Computed values

a single Au adatom on Nb(100) by r2SCAN+rVV10 -> energy change on exchange with a top-layer atom 0.979 eV
isolated Ru adatom on 2 ML of pseudomorphic Ti on Ta(110) by PBEsol (remark: the added element's arrangement is assumed) -> energy change on exchange with a top-layer atom -0.537 eV
single Ir atom adsorbed on the Ag(111) surface at a biaxial tensile strain of 3% by r2SCAN+rVV10 (remark: functionals disagree on its spin) -> energy change on exchange with a top-layer atom -1.721 eV
platinum adatom on magnesium (0001) by r2SCAN+rVV10 (remark: the adatom is metastable, as it's lower once it enters or rearranges the surface) -> energy change on exchange with a top-layer atom -1.634 eV
single W adatom on Cu(1 ML, pseudomorphic)/Rh(111) by PBEsol (remark: the adatom is metastable, as it's lower once it enters or rearranges the surface; it's partly embedded in the top layer; the added element's arrangement is assumed) -> energy change on exchange with a top-layer atom -1.777 eV
a single Al adatom on Ir(110) by PBEsol -> energy change on exchange with a top-layer atom 0.349 eV
isolated W adatom on Cu(100) with 25% Ni in the top layer by r2SCAN+rVV10 (remark: functionals disagree on its spin; the added element's arrangement is assumed) -> energy change on exchange with a top-layer atom -1.118 eV
a single Cu adatom on Al(111) with Bi in a quarter of its top layer by r2SCAN+rVV10 (remark: the adatom is metastable, as it's lower once it enters or rearranges the surface; the adatom is partly embedded, or the surface buckles under it; the added element's arrangement is assumed) -> energy change on exchange with a top-layer atom -0.108 eV
copper adatom on molybdenum (211) by r2SCAN+rVV10 (remark: the slab's magnetism may be an artefact) -> energy change on exchange with a top-layer atom 0.880 eV